SrAuSbTe3 (P21/m, monoclinic) was studied in r2SCAN+rVV10, where its main component Vzz of the EFG tensor at Au equals -5.28 ×10²¹ V/m² and its gold electric field gradient (EFG) asymmetry parameter equals 0.76.
rubidium yttrium neptunium sulfide (Rb3Y3NpS8) (R-3m, rhombohedral) was studied in r2SCAN+rVV10, where its main component Vzz of the EFG tensor at Rb equals -6.13 ×10²¹ V/m², its rubidium electric field gradient (EFG) asymmetry parameter equals 0.47, its abs(CQ) for Rb equals 19.8 MHz, its highest pure quadrupole resonance frequency of rubidium equals 10.2 MHz, its main component Vzz of the EFG tensor at Y equals 2.46 ×10²¹ V/m² and its yttrium electric field gradient (EFG) asymmetry parameter equals 0.06.
Within r2SCAN meta-GGA, intermetallic Sr3Pt2Sn4 (C2/m, monoclinic) is found to have a main component Vzz of the EFG tensor at Pt of 14.3 ×10²¹ V/m² and a platinum electric field gradient (EFG) asymmetry parameter of 0.31.
Within r2SCAN meta-GGA, YScZn (I4mm) is found to have a main component Vzz of the EFG tensor at Zn of -0.88 ×10²¹ V/m², a zinc electric field gradient (EFG) asymmetry parameter of 0.55, an abs(CQ) for Zn of 2.59 MHz and a highest pure quadrupole resonance frequency of zinc of 0.738 MHz.
Within r2SCAN meta-GGA, intermetallic LaAu4Sn12 (Im-3, cubic) is found to have a main component Vzz of the EFG tensor at Au of 8.48 ×10²¹ V/m², a gold electric field gradient (EFG) asymmetry parameter of 0.00, an abs(CQ) for Au of 112 MHz and a highest pure quadrupole resonance frequency of gold of 56.1 MHz.
Within r2SCAN meta-GGA, intermetallic PtZnIn4 (P4/mmm, tetragonal) is found to have a main component Vzz of the EFG tensor at Pt of 2.85 ×10²¹ V/m² and a platinum electric field gradient (EFG) asymmetry parameter of 0.00.
Within r2SCAN+rVV10, strontium gadolinium gold selenide (SrGdAuSe3) (Cmcm, orthorhombic) is found to have a main component Vzz of the EFG tensor at Au of 9.81 ×10²¹ V/m², a gold electric field gradient (EFG) asymmetry parameter of 0.85, an abs(CQ) for Au of 130 MHz and a highest pure quadrupole resonance frequency of gold of 72.3 MHz.
Within r2SCAN meta-GGA, intermetallic Hf3Co2IrGa3 (P-62m, hexagonal) is found to have a main component Vzz of the EFG tensor at Ir of 40.8 ×10²¹ V/m², an iridium electric field gradient (EFG) asymmetry parameter of 0.00, an abs(CQ) for Ir of 805 MHz and a highest pure quadrupole resonance frequency of iridium of 402 MHz.
intermetallic Lu2Pt (Pnma, orthorhombic) was studied in r2SCAN meta-GGA, where its main component Vzz of the EFG tensor at Pt equals 15.4 ×10²¹ V/m² and its platinum electric field gradient (EFG) asymmetry parameter equals 0.73.
Within r2SCAN meta-GGA, intermetallic Hf2Hg (I4/mmm, tetragonal) is found to have a main component Vzz of the EFG tensor at Hf of 9.79 ×10²¹ V/m², an abs(CQ) for Hf of 798 MHz, a highest pure quadrupole resonance frequency of hafnium of 171 MHz, a main component Vzz of the EFG tensor at Hg of -11.9 ×10²¹ V/m² and a mercury electric field gradient (EFG) asymmetry parameter of 0.00.
calcium iridium oxide (CaIrO3) (R-3c, rhombohedral) was studied in r2SCAN meta-GGA, where its main component Vzz of the EFG tensor at Ir equals 8.58 ×10²¹ V/m² and its iridium electric field gradient (EFG) asymmetry parameter equals 0.00.
intermetallic PtAu2Bi6 (P-31m, trigonal) was studied in r2SCAN+rVV10, where its main component Vzz of the EFG tensor at Au equals -2.58 ×10²¹ V/m², its gold electric field gradient (EFG) asymmetry parameter equals 0.00, its abs(CQ) for Au equals 34.1 MHz, its highest pure quadrupole resonance frequency of gold equals 17.0 MHz and its bismuth electric field gradient (EFG) asymmetry parameter equals 0.05.
Within r2SCAN meta-GGA, rubidium gold sulfide (Rb6Au2S) (Pnnm, orthorhombic) is found to have a main component Vzz of the EFG tensor at Au of 2.04 ×10²¹ V/m², a gold electric field gradient (EFG) asymmetry parameter of 0.53, an abs(CQ) for Au of 27.0 MHz and a highest pure quadrupole resonance frequency of gold of 14.1 MHz.
intermetallic LaMg2AuGa (I4mm, tetragonal) was studied in r2SCAN meta-GGA, where its main component Vzz of the EFG tensor at Au equals -10.1 ×10²¹ V/m², its gold electric field gradient (EFG) asymmetry parameter equals 0.00, its abs(CQ) for Au equals 134 MHz and its highest pure quadrupole resonance frequency of gold equals 67.1 MHz.
Within r2SCAN meta-GGA, BaAu(SeO3)2 (C2/c, monoclinic) is found to have a main component Vzz of the EFG tensor at Au of 23.7 ×10²¹ V/m² and a gold electric field gradient (EFG) asymmetry parameter of 0.30.
Within r2SCAN meta-GGA, intermetallic ZrIrPtCu (Pmmm, orthorhombic) is found to have a main component Vzz of the EFG tensor at Ir of 18.9 ×10²¹ V/m² and an iridium electric field gradient (EFG) asymmetry parameter of 0.72.